First-principles data

According to r2SCAN+rVV10, triclinic gallium sulfide GaS₂ (P1̄) has a shear modulus of 15.8 GPa, a Young's modulus of 39.3 GPa, a Poisson ratio of 0.25, a density of 3.34 g/cm³, a hydrostatic bulk modulus of 19.1 GPa and a universal anisotropy index of 4.8.
According to r2SCAN+rVV10, tetragonal copper manganese indium telluride CuMnIn₂Te₄ (I4̄2m) has a shear modulus of 8.7 GPa, a Young's modulus of 24.4 GPa, a Poisson ratio of 0.40, a density of 5.57 g/cm³, a hydrostatic bulk modulus of 39.1 GPa and a universal anisotropy index of 0.25.
At the DFT-r2SCAN level, orthorhombic SnPO₄F (Pnma) shows a shear modulus of 42.5 GPa, a Young's modulus of 105 GPa, a Poisson ratio of 0.24, a density of 4.31 g/cm³, a hydrostatic bulk modulus of 49.3 GPa and a universal anisotropy index of 3.6.
According to DFT-r2SCAN, tetragonal Zr-Co-Cu compound Zr₄CoCu (P4/mcc) has a shear modulus of 17.0 GPa, a Young's modulus of 48.5 GPa, a Poisson ratio of 0.43, a density of 7.21 g/cm³, a hydrostatic bulk modulus of 112 GPa and a universal anisotropy index of 2.5.
According to DFT-r2SCAN, rhombohedral Pt-Cu compound Pt₅Cu₃ (R3̄m) has a shear modulus of 86.9 GPa, a Young's modulus of 232 GPa, a Poisson ratio of 0.33, a density of 17.2 g/cm³, a hydrostatic bulk modulus of 232 GPa and a universal anisotropy index of 0.55.
At the DFT-r2SCAN level, orthorhombic RhAsS (Pca2₁) shows a shear modulus of 102 GPa, a Young's modulus of 250 GPa, a Poisson ratio of 0.23, a density of 7.11 g/cm³, a hydrostatic bulk modulus of 155 GPa and a universal anisotropy index of 0.31. Measurements on RhAsS (pyrite-type derivative) find a density of 7.22 g/cm³ (298 K, X-ray density).
At the r2SCAN+U level, SrInMoF6 (P-31c) shows a shear modulus of 8.9 GPa, a Young's modulus of 23.8 GPa, a Poisson ratio of 0.34, a density of 4.10 g/cm³, a hydrostatic bulk modulus of 12.3 GPa and a universal anisotropy index of 4.8.
According to r2SCAN+rVV10, monoclinic Cs₂GeSe₃ (C2/m) has a shear modulus of 6.7 GPa, a Young's modulus of 17.5 GPa, a Poisson ratio of 0.31, a density of 4.31 g/cm³, a hydrostatic bulk modulus of 14.7 GPa and a universal anisotropy index of 3.8. Measurements on Cs2GeSe3 (monoclinic) find a density of 4.248 g/cm³ (X-ray density).
According to DFT-r2SCAN, tetragonal Sr-Pt-In compound SrPt₄In₆ (I4̄2m) has a shear modulus of 47.4 GPa, a Young's modulus of 123 GPa, a Poisson ratio of 0.30, a density of 10.4 g/cm³, a hydrostatic bulk modulus of 101 GPa and a universal anisotropy index of 0.19.
At the DFT-r2SCAN level, hexagonal Tb-Rh-In compound TbRhIn (P6̄2m) shows a shear modulus of 32.3 GPa, a Young's modulus of 88.0 GPa, a Poisson ratio of 0.36, a density of 9.87 g/cm³, a hydrostatic bulk modulus of 107 GPa and a universal anisotropy index of 0.41.
At the DFT-r2SCAN level, cubic Hf-Ni-Pt compound HfNi₄Pt (F4̄3m) shows a shear modulus of 108 GPa, a Young's modulus of 280 GPa, a Poisson ratio of 0.29, a density of 13.4 g/cm³, a hydrostatic bulk modulus of 225 GPa and a universal anisotropy index of 0.02.
According to DFT-r2SCAN, hexagonal NaLa₂C₃O₉F (P6̄m2) has a shear modulus of 38.1 GPa, a Young's modulus of 101 GPa, a Poisson ratio of 0.33, a density of 4.26 g/cm³, a hydrostatic bulk modulus of 97.0 GPa and a universal anisotropy index of 0.78.
According to DFT-r2SCAN, orthorhombic Nb-Pd-Au compound NbPd₂Au (Pmmn) has a shear modulus of 70.8 GPa, a Young's modulus of 191 GPa, a Poisson ratio of 0.35, a density of 13.1 g/cm³, a hydrostatic bulk modulus of 207 GPa and a universal anisotropy index of 0.63.
According to DFT-r2SCAN, rhombohedral Ca-Mg-Zn-Ga compound Ca₄MgZnGa₂ (R3̄m) has a shear modulus of 25.2 GPa, a Young's modulus of 61.6 GPa, a Poisson ratio of 0.22, a density of 3.17 g/cm³, a hydrostatic bulk modulus of 37.2 GPa and a universal anisotropy index of 1.5.
At the DFT-r2SCAN level, triclinic Ti-V-Mo compound Ti₆V₂Mo (P1̄) shows a shear modulus of 46.6 GPa, a Young's modulus of 124 GPa, a Poisson ratio of 0.33, a density of 5.48 g/cm³, a hydrostatic bulk modulus of 119 GPa and a universal anisotropy index of 0.21.
According to DFT-r2SCAN, rhombohedral lanthanum copper sulfide LaCu₃S₃ (R3̄) has a shear modulus of 32.9 GPa, a Young's modulus of 86.7 GPa, a Poisson ratio of 0.32, a density of 5.37 g/cm³, a hydrostatic bulk modulus of 78.8 GPa and a universal anisotropy index of 0.88.